DFT results

Q: What does PBEsol give for CdZn3S3Se (space group P3m1) (remark: without LO-TO splitting)?
A: The highest zone-center phonon frequency is 338 cm⁻¹.

Q: What does PBEsol+D3(BJ) give for MgCdPI (space group P3m1) (+1% equibiaxial strain in (0001)) (remark: without LO-TO splitting)?
A: The highest zone-center phonon frequency is 403 cm⁻¹.